First-principles data

crystal  case  theory  remark  result
adsorbed N2H4 on Ru(10-15) (cyclopentadienyl precoverage 1.8 nm⁻²)  1.69 nm² cell  rev-vdW-DF2  -  net charge of the adsorbed species by Bader analysis 0.14 e; change in surface work function after adsorption -0.61 eV; wavenumber of the stiffest harmonic adsorbate mode 3406 cm⁻¹
Rh(CH2CHCH)(CO)2 adsorbed on Rh(100)  -  rev-vdW-DF2  -  net charge of the adsorbed species by Bader analysis -0.51 e; adsorption-induced work function change at a coverage of one adsorbate per 1.16 nm² -0.03 eV; wavenumber of the stiffest harmonic adsorbate mode 3013 cm⁻¹
adsorbed HI on Mo(110) with preadsorbed F at 10.7 atoms/nm²  1.12 nm² cell  rev-vdW-DF2  an adsorbed state may be short-lived; the layer has a lower arrangement that the search missed  net charge of the adsorbed species by Bader analysis 0.19 e; change in surface work function after adsorption -0.61 eV; wavenumber of the stiffest harmonic adsorbate mode 2131 cm⁻¹